Calculated properties

We ran PBEsol on 2D NbOFCl of NbOI2 type with alternating Cl–F bridge order and metal pairing across Cl (relaxed from a polar start) (remark: the same calculation in r2SCAN+rVV10 missed its lab check; another form is lower than the polar one) and found that its polar displacement of the metals along the metal-oxygen chain axis is 0.103 Å.